Simulation summary

* ordered Hf0.5Ti0.5O2 in P21212, Nb_Ti center, sublattice concentration 1/4: optB88-vdW (remark: doubtful: it includes the strain energy of another functional's geometry) substitution energy E_sub 2.0 eV
* Na3Sb in Cmcm, Sn substituting for Sb, under -1.2% of biaxial strain in the (11-20) plane, 1 in 8: DFT-PBEsol substitution energy E_sub 1.5 eV
* TeSe5 in P1, Bi_Se center (site 1 of 5), sublattice concentration 1/25: PET-OMAD-S (machine-learned potential) substitution energy E_sub -0.1 eV
* ordered Zr0.25Ti0.75N in Pm-3m, Pb_Zr center, sublattice concentration 1/4: BLYP (remark: doubtful: it includes the strain energy of another functional's geometry) substitution energy E_sub 9.2 eV
* Ca3GeO in Imma, Bi_Ge center, sublattice concentration 1/6: PET-OMat-S (machine-learned potential) substitution energy E_sub -0.2 eV
* Mg5Zn3O8 in P-1, Ga substituting for Zn (site 2 of 2), 1 in 6: DFT-PBE substitution energy E_sub 1.0 eV
* lanthanum hexaboride in Pm-3m, N_B center, sublattice concentration 1/24: DFT-PBEsol substitution energy E_sub 2.4 eV
* Hg2SeTe in P3m1, Au substituting for Hg (next to 3 Se and 1 Te), 1 in 18: PET-OMat-S (machine-learned potential) substitution energy E_sub 0.6 eV
* MoAg in P21/m, W_Mo center, sublattice concentration 1/16: DFT-r2SCAN (remark: doubtful: it includes the strain energy of another functional's geometry) substitution energy E_sub 0.3 eV
* Cu3Au-type Pt3Cd, Pb_Cd center, sublattice concentration 1/8: DFT-PBEsol substitution energy E_sub 0.4 eV
* Cd2InGa3O8 in R-3m, Cl substituting for O (next to 1 Cd and 3 Ga), 1 in 16: SevenNet-0 (machine-learned potential) substitution energy E_sub 2.0 eV
* silicon-II, Ga_Si center, sublattice concentration 1/32: SevenNet-l3i5 (machine-learned potential) substitution energy E_sub 0.1 eV
* BaSi6N8O in Cm, Ga substituting for Si (next to 3 N and 1 O), 1 in 12: DFT (LDA) (remark: doubtful: it includes the strain energy of another functional's geometry) substitution energy E_sub 4.4 eV
* Hf2Zr2CN3 in R3m, B substituting for N (next to 6 Zr), 1 in 12: DFT-r2SCAN substitution energy E_sub 2.5 eV
* TaWMoN3 in R3, Nb_W center, +0.75% biaxial strain in the (0001) plane, 1/4 doping: PET-OMat-S (machine-learned potential) substitution energy E_sub -1.9 eV
* Cu2ZnGeTe4 in I-4, Au substituting for Zn, 1 in 5: PET-OMAD-S (machine-learned potential) substitution energy E_sub 0.9 eV